Compound & Space group & System & Theory & Result \\
\hline
Mg7V & I4/mmm & +2.4% biaxial strain in the (110) plane & DFT-PBE & DOS near E_F (about ±0.4 eV) 0.541 states/eV per atom; maximum site-projected spin moment 2.531 μ_B; E_strain 3.130 meV atom⁻¹; mean in-plane normal stress in the tension-positive convention 0.894 GPa \\
AuSbPBr & P3m1 & at 2 GPa & RPBE & DOS near E_F (about ±0.4 eV) 0.416 states/eV per atom \\
Ga6SbBi5 & Cm & -4.5% uniaxial strain along [010], other dimensions held & BLYP & DOS near E_F (about ±0.4 eV) 0.148 states/eV per atom; applied uniaxial stress (σ > 0 for tension) -2.819 GPa \\
C14 Mn2Sc & - & - & DFT (LDA) & DOS near E_F (about ±0.4 eV) 1.141 states/eV per atom \\